First-principles data

We ran BEEF-vdW on neutral Ni on the Cu site in CoNi3CuAl5 in P4mm (40-atom cell, from the pure elements) (remark: doubtful: it includes the strain energy of another functional's geometry) and found that its energy of formation is -0.98 eV.
We ran LDA on a neutral Ta-on-W antisite in TaWMo3N5 in P3m1 (40-atom cell, from the pure elements) (remark: doubtful: it includes the strain energy of another functional's geometry) and found that its energy of formation is -2.18 eV.
We ran r2SCAN on a neutral Cs vacancy (site 4 of 4) in Cs4FeO3 in P-1 (32-atom cell, from the pure elements) and found that its energy of formation is 0.84 eV.
When a neutral S vacancy (next to 1 Ag, 1 Y and 2 Zr) in YAgZrS4 in Imma (28-atom cell, from the pure elements) is calculated with r2SCAN, the energy of formation is 3.64 eV.
We ran r2SCAN+D3(BJ) on a neutral Si vacancy (next to 4 Ir) in Ir3Si7 in Im-3m (40-atom cell, Ir-rich) and found that its energy of formation is 0.38 eV.
We ran vdW-DF3-opt2 on a neutral In vacancy (next to 2 As and 2 P) in In3PAsSb in P-4m2 (24-atom cell, from the pure elements) (remark: doubtful: it includes the strain energy of another functional's geometry) and found that its energy of formation is 3.30 eV.
We ran r2SCAN+SOC on a neutral Te vacancy (site 2 of 2) in La4AsTe3 in R-3m (32-atom cell, from the pure elements) (remark: doubtful: it includes the strain energy of another functional's geometry) and found that its energy of formation is 4.39 eV.
We ran PBEsol on a neutral Rh vacancy (site 5 of 5) in CrFeRh14 in P4/mmm (32-atom cell, from the pure elements) and found that its energy of formation is 2.27 eV.
We ran rVV10 on a neutral F interstitial in MgSnO2 in Aem2 (32-atom cell, from the pure elements) and found that its energy of formation is -1.95 eV.
When a neutral S vacancy in ThS2 in Fm-3m (48-atom cell, S-rich) is calculated with LDA (remark: doubtful: it includes the strain energy of another functional's geometry), the energy of formation is 4.49 eV.
When a neutral Ca vacancy in Na3Ca3InP4 in P6_3mc (44-atom cell, from the pure elements) is calculated with r2SCAN, the energy of formation is 4.38 eV.
When a neutral Ta vacancy (5-fold site) in Ta2VC2Si in I4mm (30-atom cell, from the pure elements) is calculated with HSE06 (remark: doubtful: it includes the strain energy of another functional's geometry), the energy of formation is 5.20 eV.
We ran r2SCAN on neutral Cu on the Pd site in PdCuAl2 in P4/mmm (32-atom cell, from the pure elements) and found that its energy of formation is 1.48 eV.
We ran HSE06 on a neutral Al vacancy (site 1 of 2) in Mo12IrNiAl2 in Pmm2 (32-atom cell, from the pure elements) (remark: doubtful: it includes the strain energy of another functional's geometry) and found that its energy of formation is 4.38 eV.
When a neutral Ge vacancy (next to 5 Ge, 1 Hf, 1 Ti and 3 W) in HfTiWGe6 in P2 (36-atom cell, from the pure elements) is calculated with PBEsol, the energy of formation is 1.71 eV.
When a neutral Sb vacancy (site 4 of 4) in InGa6Sb7 in P1 (28-atom cell, from the pure elements) is calculated with HSE06 (remark: doubtful: it includes the strain energy of another functional's geometry), the energy of formation is 3.04 eV.